Calculated properties

Crystal & Space group & Functional & Energy above competing phases [meV/atom] \\
\hline
rock-salt CoO & Fm-3m & r2SCAN+U & 5 \\